First-principles data

formula; symmetry; case; method; remark; result
AlOs; Pm-3m; interstitial chlorine (Cl_i); r²SCAN; "not checked against measurements; may not be converged with the cell's size"; "formation energy above that of the most favorable Cl site, at the Os-rich extreme where the formation energy of a native defect falls to zero 2.20 eV; formation energy above that of the most favorable Cl site, at the Al-rich extreme where the formation energy of a native defect falls to zero 3.16 eV; formation energy above that of the most favorable Cl site, for chemical potentials at the middle of their allowed range 2.68 eV"
parallel bilayer of WSi2N4 on MoSi2N4 in AbBcBbA BcCaCcB stacking; -; sites lettered from the bottom, anions in capitals, strained to a common lattice; optB86b-vdW; not checked against measurements; "electrostatic potential of the top vacuum region relative to the bottom one 140.7 mV; interlayer shear phonon frequency with the layers treated as rigid 16.4 cm⁻¹; interlayer breathing frequency ωLB in the rigid-layer model 30.3 cm⁻¹"
magnesium-doped HfO2 in the polar Pca2_1 phase, Mg on 3.12% of cation sites with compensating V_O on 1.56% of O sites; -; (001) film at +2% biaxial strain, one quasi-random Hf31MgO63 cell; r2SCAN+rVV10; -; "density ρ 10.003 g/cc; effective frequency of the polar lattice vibrations 286 cm⁻¹"
NiSi; Pnma; interstitial fluorine (F_i), another low site, F next to 1 Si and 3 Ni, 1.02 Å from the nearest ideal Si site; r²SCAN; -; "d_min(F-Si) 1.68 Å; d_min(F-Ni) 2.01 Å"